Computed values

According to HSE06 hybrid DFT, cobalt incorporated on the silicon sublattice in 3C-silicon carbide (F4̄3m) (3C polytype, charge -1, spin 2, about D2d symmetry, nucleus: Si with 4 C at 1.88 to 1.89 Å, 6.16 Å from the atom with the most spin, mean of 4 alike) (remark: the isotropic part lacks core polarization) has an isotropic HFCC of ²⁹Si of -0.43 MHz and an anisotropic ²⁹Si hyperfine constant b (A∥ = a + 2b) of -0.14 MHz.
At the PBEsol on HSE06 geometries level, platinum at a substitutional site complexed with lithium in an interstitial position in silicon (Si) (charge 0, spin 1/2, about C1 symmetry, nucleus: Si with 4 Si at 2.35 to 2.36 Å, 5.96 Å from the atom with the most spin, mean of 2 alike) (remark: the ground state is unsure; the isotropic part lacks core polarization) shows an isotropic HFCC of ²⁹Si of -29.6 MHz and an anisotropic ²⁹Si hyperfine constant b (A∥ = a + 2b) of -3.73 MHz.